Computed values

Calculations on B20 CoSi (space group P213) (+1.5% uniaxial strain along [111]) with MACE-MPA-0 (machine-learned potential) yield a lowest zone-centre optic mode frequency (negative when imaginary) of 170.1 1/cm. Calculations on Ca2AlF8 (space group C2/m) (+1.5% shear strain between [100] and [010]) with SevenNet-0 (machine-learned potential) yield a lowest zone-centre optic mode frequency (negative when imaginary) of 71.76 1/cm. With r2SCAN, we obtain for Al2As5B2Ga (space group Imm2, orthorhombic) a lowest zone-centre optic mode frequency (negative when imaginary) of 72.57 1/cm, an orientation-averaged phonon thermal conductivity at 300 K of 32.66 W/m-K and an orientation-averaged phonon thermal conductivity at 300 K for isotopically pure material of 33.58 W/m-K. With PBEsol, we obtain for Nb5Ru3 (space group P4/mmm, tetragonal) a lowest zone-centre optic mode frequency (negative when imaginary) of 65.54 1/cm. Calculations on Al3GaN8Sc4 (space group R3m, rhombohedral) with PBEsol yield a lowest zone-centre optic mode frequency (negative when imaginary) of 82.42 1/cm, an orientation-averaged phonon thermal conductivity at 300 K of 9.667 W/m-K, a κL perpendicular to c at 300 K of 10.47 W/m-K, a c-axis lattice thermal conductivity at 300 K of 8.050 W/m-K and an orientation-averaged phonon thermal conductivity at 300 K for isotopically pure material of 9.679 W/m-K. With r2SCAN, we obtain for O3Pb2 (space group P2_1/c, monoclinic) (16 GPa) a lowest zone-centre optic mode frequency (negative when imaginary) of 49.35 1/cm, an orientationally averaged electronic relative permittivity εr,∞ of 6.868 and an orientationally averaged refractive index in the long-wavelength limit of 2.621. Calculations on Be4GaIr (space group F-43m, cubic) with PET-OMAD-S (machine-learned potential) yield a lowest zone-centre optic mode frequency (negative when imaginary) of 174.8 1/cm, an orientation-averaged phonon thermal conductivity at 300 K of 16.60 W/m-K and an orientation-averaged phonon thermal conductivity at 300 K for isotopically pure material of 16.71 W/m-K. With PBEsol, we obtain for NiTi2W (space group P4/mmm, tetragonal) a lowest zone-centre optic mode frequency (negative when imaginary) of 149.3 1/cm, a 300 K lattice-scattering resistivity in the basal plane of 22.10 μΩ·cm, a phonon-limited electrical resistivity ρc at 300 K of 31.29 μΩ·cm, an electron-phonon coupling strength λ of 0.495 and an electron mean free path at 300 K of 3.985 nm. With rVV10, we obtain for GeS2 (space group Ibam) (on the lattice of SiS2) a lowest zone-centre optic mode frequency (negative when imaginary) of 81.28 1/cm. With r2SCAN, we obtain for Li2Na2O4Sn (space group C2/m, monoclinic) (+3% axial strain in the [100] direction) a lowest zone-centre optic mode frequency (negative when imaginary) of 146.7 1/cm, an orientationally averaged electronic relative permittivity εr,∞ of 2.938 and an orientationally averaged refractive index in the long-wavelength limit of 1.714. Calculations on K3NaO10Se4 (space group Pm, monoclinic) with MACE-MPA-0+D3(BJ) (machine-learned potential) yield a lowest zone-centre optic mode frequency (negative when imaginary) of -88.46 1/cm. Calculations on ilmenite-type CaO3Sn with r2SCAN yield a lowest zone-centre optic mode frequency (negative when imaginary) of 157.7 1/cm, an orientation-averaged phonon thermal conductivity at 300 K of 12.26 W/m-K, a κL perpendicular to c at 300 K of 13.62 W/m-K, a c-axis lattice thermal conductivity at 300 K of 9.536 W/m-K and an orientation-averaged phonon thermal conductivity at 300 K for isotopically pure material of 12.44 W/m-K. Measurements on CaO3Sn (Pnma) find a thermal conductivity of 0.0327 W/(cm K) (318.7 K, specimen density 5.08 g/cm3, 0.57% water absorption), a thermal conductivity of 0.03 W/(cm K) (ceramic, 337.4 K, sample density 5.08 g/cm3, water absorption 0.57%, longitudinal heat flow) and a thermal conductivity of 0.03 W/(cm K) (337.4 K, specimen density 5.08 g/cm3, 0.57% water absorption, second run).